DFT results

a short-circuited W(110)/Hf0.5Zr0.5O2(001)/W(110) capacitor with a polar Pca2_1 film (8 cation planes thick, ordered alloy, bcc W strained to fit the film, abrupt single-domain model, polarization counted from cubic fluorite, with 1/6 O removed for each outermost cation at its top interface, at the top electrode) was studied in LDA on r²SCAN+rVV10 geometries (remark: the same calculation in r2SCAN+rVV10 missed its lab check; includes any change in the interface's bonding), where its change in the electron barrier on polarization switching (pointing away from the electrode minus toward it) equals -0.34 eV.